First-principles data

According to LDA on r²SCAN+rVV10 geometries, the 180° domain wall on (010) in polar orthorhombic (Pca21) ZrO2 (with the tetragonal pattern reversed and the polar layers in register, which is locally Pbca, at +1% biaxial strain across the polar axis) (remark: not checked against measurements) has a domain wall energy of -13.4 mJ/m² and an Eb for whole-wall migration by one step, oxygen staying within its cation tetrahedron of 505.5 mJ/m².

At the r²SCAN+rVV10 level, the (010) 180° DW in polar Pca21-phase HfO2 (under a biaxial strain of -3% in the two directions perpendicular to the polar axis, with the tetragonal pattern kept and the polar layers in register) (remark: not checked against measurements) shows a domain wall energy of 546.8 mJ/m², an Eb for whole-wall migration by one step, oxygen staying within its cation tetrahedron of 35.9 mJ/m², a critical electric field for barrier-free sideways motion of the whole domain boundary at 0 K, with no O leaving its cation tetrahedron of 2.4 MV/cm, a cross-wall polarization change (O staying in its cation tetrahedron) of 126.9 μC cm⁻² and an excess length normal to the domain wall of 10 pm.

According to HSE06 on r²SCAN+rVV10 geometries, the (100) 180° DW in polar Pca21-phase Hf0.5Zr0.5O2 (with the tetragonal pattern kept and the polar layers in register, cations ordered in planes that alternate along b) (remark: not checked against measurements) has a domain wall energy of 193.9 mJ/m² and an Eb for whole-wall migration by one step, oxygen staying within its cation tetrahedron of 98.0 mJ/m².